Simulation summary

[DFT-r2SCAN] Ru₂Pt₃ in R-3m, Au_Pt defect (next to 12 Pt), substituted fraction x = 1/21: ΔE_sub = 0.3 eV
[DFT-HSE06] Sc₅Al₃N₈ in P-4: computed widest gap in the density of states around EF = 3.714 eV, computed electronic gap between occupied and empty levels = 3.714 eV
[DFT-PBEsol] MgZn2Se3 in I-4m2, (100) surface, 6.1 Å film: ionization potential (IP) = 5.7 eV
[DFT-HSE06] ScHf₂Zr₃N₆ in C2/m, (010) face, thickness t = 9.6 Å (remark: doubtful: it includes the strain energy of another functional's geometry): surface energy per unit area = 3.1 J/m2
[DFT-HSE06] MoN in P31c, Hf_Mo defect (site 1 of 2), substituted fraction x = 1/24 (remark: doubtful: a reported test of magnetic order or of stability may not show what is said of it): ΔE_sub = -1.7 eV
[DFT-r2SCAN] Fe₂Zr₂CSi₂ in C2/m, (100) face, thickness t = 11.9 Å (remark: doubtful): N(E) within ~0.2 eV of EF = 0.484 states/eV per atom, spin polarization ratio near the Fermi energy = 2.99 %, highest spin magnetic moment among all atomic sites = 2.390 μB
[PBEsol0] CsMg₂Cd₂As₃ in P-4m2, K_Cs defect, substituted fraction x = 1/4: computed widest gap in the density of states around EF = 1.863 eV, computed electronic gap between occupied and empty levels = 1.863 eV
[DFT-r2SCAN] Sc₈Bi₃AsTe₄ in R-3m, Cl_Te defect (site 1 of 2), substituted fraction x = 1/8: N(E) within ~0.4 eV of EF = 0.543 states/eV per atom
[DFT-PBEsol] SiGe₃O₈ in Cc: SiO₂–GeO₂ mixing energy (C2/c endmembers as reference) = 7.544 meV per atom
[r2SCAN+D3(BJ)] DySBr in Pmmn, sheet, 1 layer: CBM depth below vacuum = 6.0 eV
[DFT-r2SCAN] CoCuIn₂ in P6/mmm: N(E) within ~0.4 eV of EF = 0.360 states/eV per atom, spin polarization ratio near the Fermi energy = -25.23 %, highest spin magnetic moment among all atomic sites = 1.647 μB
[DFT-r2SCAN] In₇AlAs₈ in I-4m2, Zn_In defect (site 2 of 2), substituted fraction x = 1/14: computed widest gap in the density of states around EF = 0.440 eV, computed electronic gap between occupied and empty levels = 0.000 eV
[DFT-HSE06] RhCuAl2 in Fm-3m, Pb substituting for Al, 1 in 16: ΔE_sub = 2.7 eV
[r2SCAN+SOC] Au₂Ga₂Sb in P6₃/mmc, (0001) face, thickness t = 19.2 Å: computed Eg = 0.0 eV
[DFT-PBEsol] La₂Ni₂Ga in C2/c, (010) face, thickness t = 5.5 Å: N(E) within ~0.2 eV of EF = 0.817 states/eV per atom
[DFT-r2SCAN] ZnHgGeTe₄ in C2: cell volume per atom = 32 Å3/atom
[DFT-r2SCAN] PtAl3 in Pnma, (100) surface, 10.2 Å film: N(E) within ~0.2 eV of EF = 0.304 states/eV per atom
[DFT (LDA)] Sr₂Ga₂Ge in C2/m, neutral Srᵢ defect, simulation box of 30 atoms: N(E) within ~0.4 eV of EF = 0.388 states/eV per atom
[SG4] BaInP in Pnma, (100) surface, 3.8 Å film (remark: doubtful: it includes the strain energy of another functional's geometry): surface energy per unit area = 0.6 J/m2
[HSE12s] Ta₄Rh₅In in P4/mmm, (110) face, thickness t = 8.1 Å: N(E) within ~0.2 eV of EF = 0.674 states/eV per atom
[DFT-PBEsol] PtPdTe4 in C2/m (remark: without LO-TO splitting): maximum zone-center phonon frequency (no LO-TO splitting) = 185 1/cm
[DFT (LDA)] SrV3O8 in C2/m, (110) surface, 9.3 Å film (remark: doubtful: it includes the strain energy of another functional's geometry): surface energy per unit area = 1.2 J/m2
[DFT-PBEsol] ZrMoGe in Pnma, (010) face, thickness t = 7.1 Å: surface energy per unit area = 2.5 J/m2
[HSE06@PBE] Li₂SiO₃ in Cmc2₁: computed Eg (direct) = 7.521 eV
[DFT-PBEsol] La₃SnSb₂ in Immm: ΘD (elastic) = 194.9 K
[AM05] TaNbAu₄ in Cmmm: N(E) within ~0.4 eV of EF = 0.354 states/eV per atom
[DFT-r2SCAN] In₅Ga₃P₄As₄ in Cm, neutral V_Ga defect (site 3 of 3), simulation box of 32 atoms: average outward movement of the atoms coordinating the defect site = -0.034 Å, maximum change in position of a host atom = 0.329 Å
[HISS] LiLuSe2 in R-3m: bulk modulus = 47 GPa
[DFT-HSE06] CsTlF2 in C2/m, (001) surface, 10.8 Å film: ionization potential (IP) = 6.1 eV
[DFT-HSE06] Co₃Pd₂Ni₃ in P3m1, Fe_Ni defect (site 2 of 3), doped with 16.7% iron (remark: doubtful: the cell isn't fully relaxed): N(E) within ~0.4 eV of EF = 0.453 states/eV per atom, spin polarization ratio near the Fermi energy = -46.52 %, total magnetic moment per cell = 20.55 μB, highest spin magnetic moment among all atomic sites = 3.405 μB
[DFT-PBEsol] Zn₄S₃Se in P6₃mc, Te_Se defect, substituted fraction x = 1/6: ΔE_sub = 0.9 eV
[DFT (LDA)] Nb₂CSe₂ in P-3m1, neutral Nbᵢ defect, simulation box of 35 atoms: N(E) within ~0.4 eV of EF = 0.438 states/eV per atom